Computed values

Bi2Si3O9 in P63/m
functional: r²SCAN
vibrational free energy (50 K): 84 meV/atom
vibrational free energy (100 K): 82 meV/atom
vibrational free energy (200 K): 73 meV/atom
vibrational free energy (298 K): 57 meV/atom
vibrational free energy (600 K): -25 meV/atom
vibrational free energy (1000 K): -185 meV/atom

tetragonal YCu₄Al₈ in I4/mmm
functional: r²SCAN
vibrational free energy (50 K): 41 meV/atom
vibrational free energy (100 K): 39 meV/atom
vibrational free energy (200 K): 25 meV/atom
vibrational free energy (298 K): 2 meV/atom
vibrational free energy (600 K): -110 meV/atom
vibrational free energy (1000 K): -317 meV/atom

Tb2Sn2O7 in Fd-3m
functional: r²SCAN
vibrational free energy (50 K): 64 meV/atom
vibrational free energy (100 K): 62 meV/atom
vibrational free energy (200 K): 52 meV/atom
vibrational free energy (298 K): 34 meV/atom
vibrational free energy (600 K): -56 meV/atom
vibrational free energy (1000 K): -232 meV/atom

B2 LaIn
functional: r²SCAN
vibrational free energy (50 K): 14 meV/atom
vibrational free energy (100 K): 4 meV/atom
vibrational free energy (200 K): -30 meV/atom
vibrational free energy (298 K): -76 meV/atom
vibrational free energy (600 K): -263 meV/atom
vibrational free energy (1000 K): -571 meV/atom